A sheet of Sr<sub>3</sub>BaF<sub>4</sub>I<sub>4</sub> was studied in DFT (PBEsol) (remark: doubtful), where its ionization energy equals 6.82 eV. A sheet of ordered WSe<sub>1.5</sub>Te<sub>0.5</sub> [C2/m, #12] (N = 2 layers) was studied in vdW-DF-cx, where its ionization energy equals 4.61 eV. Within r2SCAN meta-GGA, a sheet of LaOBiSeS is found to have an ionization energy of 5.38 eV. Within DFT (PBE), a (100) film of Mg<sub>3</sub>H<sub>2</sub>Cl<sub>4</sub> (thickness: approx. 7 Å, indexing: ordered cell, substitution: I for outermost Cl) is found to have an ionization energy of 5.63 eV. Within WC, the (10-10) facet of Al<sub>6</sub>As<sub>5</sub>P [P31m, #157] (d<sub>slab</sub> = 12.0 Å) is found to have an ionization energy of 5.34 eV. Within HSE06@PBE, the (010) surface of baddeleyite-type NbNO [P21/c] (10.0 Å film) is found to have an ionization energy of 3.81 eV. Within r2SCAN meta-GGA, the (11-20) facet of ordered ZnSe<sub>0.2</sub>Te<sub>0.8</sub> [R3m, #160] (d<sub>slab</sub> = 8.5 Å) is found to have an ionization energy of 5.54 eV. A sheet of PtHfS<sub>2</sub>Se<sub>2</sub> [Pm, #6] (1-layer) was studied in rev-vdW-DF2 (remark: doubtful), where its ionization energy equals 5.88 eV. Within r2SCAN+SOC, the (0001) surface of α-quartz GeO2 [P3121] (9.5 Å film) is found to have an ionization energy of 8.63 eV. A sheet of As2Se3 [P21/c] (3 layers) was studied in DFT-LDA, where its ionization energy equals 5.27 eV. The (010) facet of GaIn<sub>3</sub>As<sub>2</sub>Sb<sub>2</sub> [Cm, #8] (d<sub>slab</sub> = 4.4 Å) was studied in DFT (PBEsol), where its ionization energy equals 4.97 eV. Within HSE06@PBE, the (10-10) surface of In3Al3SbP2As3 [P31m] (12.4 Å film) is found to have an ionization energy of 5.43 eV.